Simulation summary

At the r2SCAN meta-GGA level, Nb6Zn7 (R-3m) shows a calculated electronic band gap of 0.00 eV.
At the PET-MAD-S 1.6 (machine-learned potential) level, Al2In3N2P3 (R3m, rhombohedral) (under biaxial strain of -3% in the (0001) plane) shows a mean atomic volume of 18.4 Å³/atom.